Calculated properties

Formula & Space group & Functional & Remark & Result \\
\hline
RbLiUTe3 & P21/m & r2SCAN+rVV10 & - & mean atomic volume 35.9 Å³ per atom \\
Ca4RhCuZn2 & P-6m2 & r2SCAN+rVV10 & - & plasma energy ħω_p 3.98 eV; √⟨v_F²⟩ 5.17 ×10⁵ m/s; interconnect figure of merit ρλ 17.4 ×10⁻¹⁶ Ω m²; lowest Drude plasma frequency 3.59 eV; maximum plasma energy ħω_p 4.16 eV; figure of merit ρλ along the optimal transport axis 16.4 ×10⁻¹⁶ Ω m² \\
CeCl3·7H2O & P-1 & r2SCAN+rVV10 & - & fully spin-polarised energy range at the top of the valence band 3.05 eV; energy of the other spin channel's band edge above the conduction band minimum 0.87 eV \\
Sr5Si3 & I4/mcm & r²SCAN & - & Fermi-level density of states 0.30 per eV per atom \\
Ca2RhPtP2 & Pmc21 & r²SCAN & metallic, and in good metals electrons carry most of the heat & K/G 2.32; longitudinal elastic wave velocity (v_l) 5.02 km/s; transverse sound velocity 2.62 km/s; v_m 2.93 km/s; Debye temperature 325 K; minimum lattice thermal conductivity κ_min 0.79 W/m-K \\
CsIn2VCl6 & P21/c & r2SCAN+U+rVV10 & - & mean atomic volume 28.7 Å³ per atom \\
scheelite-type calcium selenate & - & r2SCAN shifted to the HSE06 gap & - & refractive index for 589 nm light polarised normal to the c axis 1.81; n_c(589 nm) 1.77 \\
GdScO2 & R-3m & r²SCAN & - & K/G 2.11; longitudinal elastic wave velocity (v_l) 5.91 km/s; transverse sound velocity 3.18 km/s; v_m 3.55 km/s; Debye temperature 408 K; minimum lattice thermal conductivity κ_min 1.0 W/m-K \\
KLiCeSe3 & P21/m & r2SCAN+rVV10 shifted to the HSE06 gap & - & long-wavelength limit of the optical refractive index n_∞ 2.39; ε_inf 5.71; index of refraction n for 589 nm light 2.99; double refraction at long wavelengths 0.287; birefringence Δn at 589 nm 0.798; direct absorption onset at α = 1 μm⁻¹ 2.11 eV \\
C3H12Ga2N2Se7 & P21 & r2SCAN+rVV10 & - & ΔE(VB1–VB2) 0.01 eV \\
Ho2ZnS4 & Pnma & r²SCAN & - & second-order elastic constant C11 104 GPa; second-order elastic constant C12 52.3 GPa; second-order elastic constant C13 52.9 GPa; second-order elastic constant C22 113 GPa; second-order elastic constant C23 52.8 GPa; second-order elastic constant C33 126 GPa \\
SrMg2ZnGe & I4mm & r²SCAN & - & imaginary part of the interband dielectric function at 3 eV 11; imaginary part of the interband dielectric function at 5 eV 4.9 \\
SrMnO2I & Cmcm & r2SCAN+U shifted to the HSE06 gap & - & direct absorption onset at α = 1 μm⁻¹ 4.22 eV; computed absorption onset relative to the band gap 0.65 eV; direct absorption onset at α = 10 μm⁻¹ 4.95 eV; direct absorption coefficient at 589 nm 0.00 per μm; theoretical maximum power conversion efficiency of a 0.5 μm thick solar cell from direct absorption 0.4 % \\
Y3Au4Ge4 & Immm & r²SCAN & - & DOS(E_F) (with SOC) 0.21 per eV per atom \\
NaAgCoBr4 & I-4 & r2SCAN+U+rVV10 shifted to the HSE06 gap & - & long-wavelength limit of the optical refractive index n_∞ 1.81; ε_inf 3.27; index of refraction n for 589 nm light 1.85; double refraction at long wavelengths 0.085; birefringence Δn at 589 nm 0.093; Abbe number 26 \\
KCuInCl5 & C2/c & r2SCAN+rVV10 & - & formation enthalpy -1.46 eV atom⁻¹ \\
Cs2Mn3S4 & Ibam & r2SCAN+rVV10 & - & bulk modulus B_0 32 GPa \\
GdYb3V4O16 & C222 & r²SCAN & - & μ_Gd 6.87 Bohr magnetons \\
SrMg4Cu & Pmma & r²SCAN & - & shear modulus 22.2 GPa; modulus of elasticity 55.2 GPa; Poisson's ratio (μ) 0.24; density 2.79 g/cm3; K 35.5 GPa; universal elastic anisotropy index 0.99 \\
BaB5O7F3 & Cmc21 & r²SCAN & - & second-order elastic constant C44 7.1 GPa; second-order elastic constant C55 89.5 GPa; second-order elastic constant C66 5.6 GPa \\
NiAs-type vanadium phosphide & - & r²SCAN & - & imaginary part of the interband dielectric function at 0.5 eV 36; imaginary part of the interband dielectric function at 0.75 eV 37; imaginary part of the interband dielectric function at 1 eV 32; imaginary part of the interband dielectric function at 1.25 eV 32; imaginary part of the interband dielectric function at 1.5 eV 29; imaginary part of the interband dielectric function at 2 eV 18 \\
CuCrSe4 & P21/c & r²SCAN & - & largest magnetic moment from the spin density integrated over an atomic sphere 2.86 Bohr magnetons; energy of the lowest competing magnetic order relative to the lowest altermagnetic order -99 meV per magnetic atom \\
C15H14Cl2N2O2 & P-1 & r2SCAN+rVV10 & - & ΔE(VB1–VB2) 0.15 eV \\
RaSbO2At & Cmcm & HSE & - & computed energy band gap 3.29 eV \\